DFT results

A surface Ru atom (bonded to H, 6 Al and 4 Ru; level with the adsorbate-free surface's top heavy atom) beside reacted SiHCl3 (split into Cl2Si (on Ru), H (on Ru) and Cl (on Al and Ru)) on clean RuAl(110) (1.00 nm⁻² coverage) was studied in PBEsol ΔSCF on r2SCAN+rVV10 geometries (remark: its lab check passed, but had no case like this; other products may be lower), where its XPS chemical shift of Ru 3d5/2 from the substrate component equals -0.07 eV.